Calculated properties

IrAsTe (P2₁3, cubic); r2SCAN+rVV10; lightest principal electron mass 0.89 m_0; largest principal value of the conduction-band effective mass tensor 0.89 m_0; m*_DOS,e 0.85 m_0; energy of the next band above the CBM at the same k-point, relative to the CBM 0.57 eV; smallest splitting between the lowest and next conduction bands near the conduction band minimum 0.46 eV; minimum eigenvalue of the hole effective-mass tensor 0.36 m_0
CsCuZn₂Se₃ (Ama2, orthorhombic); a calculation of effective masses (r2SCAN on HSE06's structure, without spin-orbit coupling); lightest principal electron mass 0.12 m_0; largest principal value of the conduction-band effective mass tensor 0.13 m_0; m*_DOS,e 0.12 m_0; energy of the next band above the CBM at the same k-point, relative to the CBM 1.31 eV; smallest splitting between the lowest and next conduction bands near the conduction band minimum 1.16 eV; abs(Ec↑ − Ec↓) 0.00 eV
AgInS2 (Pna21); r²SCAN; lightest principal electron mass 0.14 m_0; largest principal value of the conduction-band effective mass tensor 0.16 m_0; m*_DOS,e 0.14 m_0; energy of the next band above the CBM at the same k-point, relative to the CBM 1.44 eV; smallest splitting between the lowest and next conduction bands near the conduction band minimum 1.34 eV; minimum eigenvalue of the hole effective-mass tensor 0.63 m_0
NaOH·2H₂O (Pmm2, orthorhombic); r2SCAN+rVV10; lightest principal electron mass 0.49 m_0; largest principal value of the conduction-band effective mass tensor 0.52 m_0; m*_DOS,e 0.51 m_0; energy of the next band above the CBM at the same k-point, relative to the CBM 2.26 eV; smallest splitting between the lowest and next conduction bands near the conduction band minimum 1.73 eV; minimum eigenvalue of the hole effective-mass tensor 1.27 m_0
Cs2CuVS4 (Fddd); r2SCAN+rVV10; lightest principal electron mass 1.81 m_0; largest principal value of the conduction-band effective mass tensor 4.89 m_0; m*_DOS,e 3.32 m_0; energy of the next band above the CBM at the same k-point, relative to the CBM 0.11 eV; smallest splitting between the lowest and next conduction bands near the conduction band minimum 0.00 eV; minimum eigenvalue of the hole effective-mass tensor 0.91 m_0